Compound; Symmetry; System; Method; Remark; Density of states within about 0.4 eV of the Fermi energy [states/eV per atom]
Zr₃PtNi₂Zn₃; P31m, #157; neutral Zr-on-Ni antisite defect (Zr_Ni), 27-atom cell; r²SCAN; -; 0.648
Ti₅Se₄; I4/m, #87; Bi dopant on a Ti site (Bi_Ti) (7-fold site), 10% Bi; HISS; -; 0.392
Y₅ScSb₆; C2/m, #12; Sn dopant on a Sb site (Sn_Sb) (site 2 of 2), 1 in 18; BLYP; -; 0.211
Ca₂Pt₃InAl₄; P-4m2, #115; -; GGA-PBEsol; -; 0.460
BaMgAg₂In₂; C2/m, #12; Sr dopant on a Ba site (Sr_Ba), 1 in 4; r2SCAN+SOC; -; 0.456
Ba₂MgSbO₆; Fm-3m, #225; P dopant on a Sb site (P_Sb), 1 in 4; r2SCAN+rVV10+SOC; doubtful: the average over energy may be far from the value at the Fermi level itself, and can even change the other way; 0.549
TaSnSSe₃; P3m1, #156; neutral Sn-on-Ta antisite defect (Sn_Ta), 24-atom cell; HSE06+D3(BJ); -; 0.154
AuAg₁₅In₄; P4/mmm, #123; neutral Au-on-In antisite defect (Au_In) (site 1 of 2), 40-atom cell; EV93; -; 0.291
Pd₂AuSn; P4/mmm, #123; Ga dopant on a Sn site (Ga_Sn), 1 in 8; HSE; doubtful: it relaxed to a cell whose proportions differ from the given one's by over 8%; 0.329
Sc₆PtBi₂; P31m, #157; neutral interstitial Sc (Scᵢ), 27-atom cell; GGA-PBEsol; -; 1.003
Hf₄AuZnC₂; P-6m2, #187; neutral vacancy on the Hf sublattice (V_Hf) (site 1 of 2), 32-atom cell; r²SCAN; -; 0.550
Mo₇Cr; R-3m, #166; -; GGA-PBEsol; -; 0.736